{"compound": "magnesium germanium nitride (MgGeN2)", "space_group": "R3m, #160", "method": "AM05", "shear modulus (Hill average) [GPa]": 64.49, "Young's modulus (Hill average) [GPa]": 165.4, "elastic constant C11 [GPa]": 234.6, "elastic constant C12 [GPa]": 86.04, "elastic constant C13 [GPa]": 52.28, "elastic constant C33 [GPa]": 289.4}
{"compound": "B1 barium selenide", "system": "at 2 GPa", "method": "HSE06@PBE", "computed smallest direct gap [eV]": 2.822, "expt.": "BaSe (NaCl structure, Fm-3m) at ambient pressure: smallest direct gap = 3.66 eV (2 K, at X)"}
{"compound": "Ir4Mn3Al", "space_group": "Im-3m", "method": "DFT-PBEsol", "net magnetic moment [μB per atom]": 1.49}
{"compound": "BiCd2O6Ta", "space_group": "R-3, #148", "system": "-2% (0001) biaxial strain", "method": "HSE06@PBE", "computed smallest direct gap [eV]": 3.291}
{"compound": "TaS2", "system": "sheet, +2% biaxial strain in its plane", "method": "DFT (r2SCAN)", "remark": "without LO-TO splitting", "highest zone-center phonon frequency [cm⁻¹]": 393}
{"compound": "ordered AlAs0.5Sb0.5", "space_group": "P-4m2, #115", "method": "DFT-PBEsol", "density [g/cm³]": 4.020, "mean distance to the nearest neighbour [Å]": 2.531, "lattice constant a [Å]": 4.183, "lattice constant c [Å]": 5.917, "mean distance from the Al site to its 4 nearest neighbours [Å]": 2.563}
{"compound": "In2OSiTi4", "space_group": "P-3m1, #164", "method": "DFT (r2SCAN)", "formation energy [eV per atom]": -0.82}
{"compound": "Cd3Se2Te", "space_group": "P3m1", "system": "+3% biaxial strain in the (0001) plane, other dimensions held", "method": "DFT (r2SCAN)", "mean distance to the nearest neighbour [Å]": 2.724, "shortest distance from Cd to its first shell of neighbours [Å]": 2.686, "longest distance from Cd to its first shell of neighbours [Å]": 2.874}